Computed values

| formula | case | functional | remark | result |
|---|---|---|---|---|
| amorphous In-Zn oxide (In:Zn = 1:3) | O atom (bonded to 2 In and 2 Zn; to 2 In and 3 Zn without the defect; 2.84 Å from the defect) at interstitial H (charge -1; as a hydroxyl; nearest metals Zn at 2.3 Å, Zn at 2.4 Å, In at 2.7 Å, Zn at 2.7 Å and Zn at 2.8 Å) | r²SCAN | such values missed their lab check; a learned potential made the glass; it may ionize in a larger cell; metals trap two of the electrons, and in HSE06 such forms are almost never as stable as charge +1 | quadrupole coupling C_Q of ¹⁷O -1.40 MHz; field-gradient asymmetry η 0.47 |
| a-InGaZnO4 (cooling rate 270 K/ps) | O atom (bonded to 1 In, 1 Ga and 1 Zn at 1.82 to 2.21 Å), melt-quench model no. 6, without defects | HSE06 on r²SCAN geometries | such values missed their lab check; a learned potential made the glass | quadrupole coupling C_Q of ¹⁷O 5.71 MHz |
| amorphous indium gallium zinc oxide with an atomic ratio of In:Ga:Zn = 2:1:1 | O atom (bonded to 3 In; 3.04 Å from the defect) at interstitial H (charge -1; as H on metal; nearest metals Ga at 1.8 Å, In at 2.0 Å, Zn at 2.5 Å, In at 3.1 Å and Ga at 3.2 Å) | HSE06 on r²SCAN geometries | such values missed their lab check; a learned potential made the glass; usually not the lowest form at this charge | quadrupole coupling C_Q of ¹⁷O 5.60 MHz |
| amorphous indium gallium zinc oxide with an atomic ratio of In:Ga:Zn = 1:1:4 | O atom (bonded to 2 In and 2 Zn; to 2 In and 1 Zn without the defect; 2.69 Å from the defect) at interstitial H (charge -1; as H on metal; nearest metals Zn at 1.7 Å, In at 1.9 Å, Zn at 2.5 Å, In at 2.9 Å and Zn at 3.2 Å) | LAK on r²SCAN geometries | such values missed their lab check; a learned potential made the glass; usually not the lowest form at this charge | quadrupole coupling C_Q of ¹⁷O -1.88 MHz |
| a-InGaO (In:Ga = 3:1) | O atom (bonded to 1 In and 2 Ga at 1.84 to 2.22 Å), melt-quench model no. 4, without defects | r²SCAN | such values missed their lab check; a learned potential made the glass | quadrupole coupling C_Q of ¹⁷O 5.42 MHz; field-gradient asymmetry η 0.68 |
| amorphous Ga-Zn oxide (Ga:Zn = 1:2) | O atom (bonded to 2 Ga and 2 Zn at 1.87 to 2.17 Å), defect-free, quenched sample 2 | LAK on r²SCAN geometries | such values missed their lab check; a learned potential made the glass | quadrupole coupling C_Q of ¹⁷O -2.47 MHz |
| amorphous indium gallium zinc oxide with an atomic ratio of In:Ga:Zn = 4:1:1 | O atom (bonded to 2 In and 2 Zn at 1.89 to 2.15 Å), melt-quench model no. 3, without defects | HSE06 on r²SCAN geometries | such values missed their lab check; a learned potential made the glass | quadrupole coupling C_Q of ¹⁷O 3.04 MHz |
| amorphous indium gallium zinc oxide with an atomic ratio of In:Ga:Zn = 4:2:3 | O atom (bonded to 1 Ga and 2 Zn; 3.41 Å from the defect) at an O vacancy holding two H (charge +2; as one H on metal and a hydroxyl; the missing O was bonded to 3 In; nearest metals In at 2.1 Å, In at 2.5 Å, Zn at 2.8 Å, In at 2.9 Å and Zn at 3.4 Å) | HSE06 on r²SCAN geometries | such values missed their lab check; a learned potential made the glass | quadrupole coupling C_Q of ¹⁷O 4.51 MHz |
| amorphous In-Zn oxide (In:Zn = 1:1) | O atom (bonded to 4 In at 2.16 to 2.48 Å), defect-free, quenched sample 2 | r²SCAN | such values missed their lab check; a learned potential made the glass | quadrupole coupling C_Q of ¹⁷O 2.89 MHz; field-gradient asymmetry η 0.74 |
| amorphous indium gallium zinc oxide with an atomic ratio of In:Ga:Zn = 1:3:2 | O atom (bonded to 1 In, 2 Ga and 1 Zn; 2.87 Å from the defect) at an O vacancy holding one H (charge -1; as H on metal; the missing O was bonded to 3 Ga and 1 Zn; nearest metals Ga at 2.0 Å, Ga at 2.2 Å, Ga at 2.4 Å, Zn at 2.4 Å and Ga at 3.0 Å) | LAK on r²SCAN geometries | such values missed their lab check; a learned potential made the glass; it may ionize in a larger cell; metals trap two of the electrons, and in HSE06 such forms are almost never as stable as charge +1; includes a lasting rearrangement of the glass | quadrupole coupling C_Q of ¹⁷O 3.10 MHz |
| amorphous indium gallium zinc oxide with an atomic ratio of In:Ga:Zn = 10:1:1 | O atom (bonded to 3 In; 2.92 Å from the defect) at an O vacancy (charge +2; the missing O was bonded to 4 In; nearest metals In at 2.1 Å, In at 2.4 Å, In at 2.6 Å, In at 2.6 Å and Zn at 3.4 Å) | HSE06 on r²SCAN geometries | such values missed their lab check; a learned potential made the glass | quadrupole coupling C_Q of ¹⁷O 4.54 MHz |
| amorphous-phase Ga2O3 | O atom (bonded to 4 Ga; to 3 Ga without the defect; 3.70 Å from the defect) at an O vacancy holding two H (charge +2; as one H on metal and a hydroxyl; the missing O was bonded to 3 Ga; nearest metals Ga at 1.8 Å, Ga at 1.9 Å, Ga at 2.2 Å, Ga at 2.8 Å and Ga at 2.9 Å) | LAK on r²SCAN geometries | such values missed their lab check; a learned potential made the glass | quadrupole coupling C_Q of ¹⁷O -2.95 MHz |
| amorphous In-Ga-Zn oxide (In:Ga:Zn = 1:2:1) | O atom (bonded to 3 In; 2.81 Å from the defect) at an O vacancy holding two H (charge 0; as two H on metals; the missing O was bonded to 1 In, 2 Ga and 1 Zn; nearest metals Ga at 1.8 Å, Ga at 2.1 Å, In at 2.1 Å, Zn at 2.6 Å and Zn at 3.6 Å) | LAK on r²SCAN geometries | such values missed their lab check; a learned potential made the glass | quadrupole coupling C_Q of ¹⁷O 5.45 MHz |
| a-InGaO (In:Ga = 2:1) | O atom (bonded to 3 In and 1 Ga at 2.11 to 2.23 Å), melt-quench model no. 1, without defects | r²SCAN with semicore states | such values missed their lab check; a learned potential made the glass | quadrupole coupling C_Q of ¹⁷O 1.62 MHz |
| amorphous In-Ga-Zn oxide (In:Ga:Zn = 2:2:1) | O atom (bonded to 1 Ga and 2 Zn at 1.83 to 1.93 Å), defect-free, quenched sample 7 | LAK on r²SCAN geometries | such values missed their lab check; a learned potential made the glass | quadrupole coupling C_Q of ¹⁷O 4.47 MHz |
| a-InGaO (In:Ga = 1:1) | O atom (bonded to 3 In and 1 Ga; 3.70 Å from the defect) at interstitial H (charge +1; as a hydroxyl; nearest metals Ga at 2.4 Å, Ga at 2.5 Å, In at 2.5 Å, In at 2.6 Å and Ga at 3.1 Å) | LAK on r²SCAN geometries | such values missed their lab check; a learned potential made the glass | quadrupole coupling C_Q of ¹⁷O 1.90 MHz |
| amorphous indium gallium zinc oxide with an atomic ratio of In:Ga:Zn = 5:1:3 | O atom (of a hydroxyl; neighbours Zn at 2.04 Å (which has 4 O), In at 2.17 Å (5 O), In at 2.25 Å (6 O); H at 1.006 Å; 1.01 Å from the defect) at interstitial H (charge -1; as a hydroxyl; nearest metals Zn at 2.7 Å, In at 2.8 Å, In at 2.8 Å, In at 2.8 Å and Zn at 2.9 Å) | r²SCAN | such values missed their lab check; a learned potential made the glass; it may ionize in a larger cell; metals trap two of the electrons, and in HSE06 such forms are almost never as stable as charge +1; includes a lasting rearrangement of the glass | quadrupole coupling C_Q of ¹⁷O -4.39 MHz; field-gradient asymmetry η 0.53 |
| a-InGaO (In:Ga = 1:2) | O atom (bonded to 3 Ga at 1.85 to 1.95 Å), melt-quench model no. 2, without defects | r²SCAN | such values missed their lab check; a learned potential made the glass | quadrupole coupling C_Q of ¹⁷O 4.17 MHz; field-gradient asymmetry η 0.44 |
| amorphous indium gallium zinc oxide with an atomic ratio of In:Ga:Zn = 3:2:1 | O atom (bonded to 3 In; 3.03 Å from the defect) at an O vacancy holding one H (charge -1; as H on metal; the missing O was bonded to 2 In, 1 Ga and 1 Zn; nearest metals Ga at 2.1 Å, In at 2.1 Å, Zn at 2.4 Å, In at 2.5 Å and In at 3.6 Å) | HSE06 on r²SCAN geometries | such values missed their lab check; a learned potential made the glass; metals trap two of the electrons, and in HSE06 such forms are almost never as stable as charge +1; includes a lasting rearrangement of the glass | quadrupole coupling C_Q of ¹⁷O 4.06 MHz |
| amorphous indium gallium zinc oxide with an atomic ratio of In:Ga:Zn = 3:1:2 | O atom (bonded to 2 In and 2 Zn; 3.89 Å from the defect) at interstitial H (charge -1; as H on metal; nearest metals Ga at 1.8 Å, In at 1.8 Å, Zn at 2.9 Å, In at 3.0 Å and In at 3.3 Å) | LAK on r²SCAN geometries | such values missed their lab check; a learned potential made the glass; usually not the lowest form at this charge | quadrupole coupling C_Q of ¹⁷O 2.03 MHz |
| a-InZnO (In:Zn = 1:5) | O atom (bonded to 1 In and 3 Zn; 3.35 Å from the defect) at an O vacancy (charge +2; the missing O was bonded to 4 Zn; nearest metals Zn at 1.9 Å, Zn at 2.3 Å, Zn at 2.3 Å, Zn at 2.6 Å and Zn at 3.1 Å) | LAK on r²SCAN geometries | such values missed their lab check; a learned potential made the glass | quadrupole coupling C_Q of ¹⁷O 2.11 MHz |
| amorphous In-Ga-Zn oxide (In:Ga:Zn = 1:1:2) | O atom (bonded to 1 In, 2 Ga and 1 Zn at 1.85 to 2.33 Å), defect-free, quenched sample 3 | r²SCAN | such values missed their lab check; a learned potential made the glass | quadrupole coupling C_Q of ¹⁷O 3.35 MHz; field-gradient asymmetry η 0.68 |
| amorphous In-Ga-Zn oxide (In:Ga:Zn = 2:1:3) | O atom (bonded to 3 In and 1 Zn; 2.67 Å from the defect) at an O vacancy (charge +2; the missing O was bonded to 1 In and 2 Zn; nearest metals Zn at 2.2 Å, Zn at 2.3 Å, In at 2.4 Å, Zn at 3.1 Å and In at 3.1 Å) | LAK on r²SCAN geometries | such values missed their lab check; a learned potential made the glass | quadrupole coupling C_Q of ¹⁷O 4.39 MHz |
| amorphous In-Ga-Zn oxide (In:Ga:Zn = 5:1:6) | O atom (bonded to 1 In and 3 Zn; 3.63 Å from the defect) at interstitial H (charge +1; as a hydroxyl; nearest metals Zn at 2.3 Å, Zn at 2.5 Å, In at 2.5 Å, In at 2.7 Å and In at 2.9 Å) | LAK on r²SCAN geometries | such values missed their lab check; a learned potential made the glass | quadrupole coupling C_Q of ¹⁷O 2.09 MHz |